Simulation summary

Task: estimate the r2SCAN+U+rVV10 result for TlCu$_{2}$TcCl$_{8}$ (space group P$\bar{1}$).
Answer: formation energy -0.90 eV/atom

Q: What does r2SCAN give for FrFeSe2 (space group C2/c)?
A: The mean spins with what they induce (Fe) is 4.22 μB.

Task: estimate the r2SCAN+rVV10 result for Na2NpI6 (space group R-3).
Answer: nearest neighbours (Np–I) 3.01 Å and nearest neighbours (Na–I) 3.17 Å

Task: estimate the r2SCAN+rVV10 result for CsPbRuBr$_{6}$ (space group C2).
Answer: nearest neighbours (Ru–Br) 2.48 Å, nearest neighbours (Pb–Br) 2.99 Å and nearest neighbours (Cs–Br) 3.53 Å

Task: estimate the r2SCAN result for BaScPd (space group P4/nmm).
Answer: bulk modulus 16 GPa

Task: estimate the r2SCAN result for ordered Ba$_{0.75}$Ca$_{0.25}$Au (space group P4/mmm).
Answer: reflectance (450 nm) 29 %, reflectance (550 nm) 30 %, reflectance (633 nm) 46 % and reflectance (650 nm) 49 %

Q: What does r2SCAN give for Pd$_{3}$Ge (space group I4/mcm)?
A: The electrons per atom (filled shells, Pd 4d) is 9.3, the band centre from the Fermi level (filled shells, Pd 4d) is -2.97 eV, the electrons per atom (filled shells, Ge 4s) is 1.5, the band centre from the Fermi level (filled shells, Ge 4s) is -9.03 eV, the electrons per atom (filled shells, Ge 4p) is 2.5 and the band centre from the Fermi level (filled shells, Ge 4p) is -4.50 eV.

Q: What does r2SCAN give for AgNpO2(SeO3) (space group P-1)?
A: The calculated band gap is 1.78 eV.